r2SCAN gives a (10-11)-oriented surface of Ti7Sn4 [R-3m, no. 166] (14.3 Å slab) an E_surf of 1.71 J m-2.
BEEF-vdW predicts that the (0001) surface of FeCo4 [R-3m] (8.0 Å film) (remark: doubtful: it includes the strain energy of another functional's geometry) has an E_surf of 2.56 J m-2.
PBEsol predicts that a (110)-oriented surface of VPdAu [I4mm, no. 107] (7.8 Å slab) has an E_surf of 1.92 J m-2.
r2SCAN predicts that a (11-20)-oriented surface of CdCo2F6 [P-31m, no. 162] (10.3 Å slab) has an E_surf of 0.67 J m-2.
PBEsol predicts that a (110)-oriented surface of MgZrRhZn [F-43m, no. 216] (9.1 Å slab) has an E_surf of 1.56 J m-2.
HSE06 predicts that the (10-10) surface of LaScCu4 [P6/mmm] (14.6 Å film) (remark: doubtful: it includes the strain energy of another functional's geometry) has an E_surf of 1.22 J m-2.
r2SCAN gives a (001)-oriented surface of Sc3Zr2Co2 [C2/m, no. 12] (7.4 Å slab) an E_surf of 1.52 J m-2.
LDA predicts that the (10-10) surface of InAl2C [P63/mmc] (13.5 Å film) (remark: doubtful: it includes the strain energy of another functional's geometry) has an E_surf of 1.56 J m-2.
r2SCAN predicts that the (110) surface of TiTaNbRh [P4mm] (4.5 Å film) has an E_surf of 2.30 J m-2.
MACE-MPA-0+D3(BJ) (machine-learned potential) gives a (010)-oriented surface of ordered Sc0.8Ga0.2N [Immm, no. 71] (4.5 Å slab) an E_surf of 1.56 J m-2.
HSE06 gives the (11-20) surface of GaBP2 [P3m1] (8.7 Å film) an E_surf of 0.41 J m-2.
vdW-DF-cx predicts that the (110) surface of La4AgAl [P4/mmm] (8.2 Å film) (remark: doubtful: it includes the strain energy of another functional's geometry) has an E_surf of 1.06 J m-2.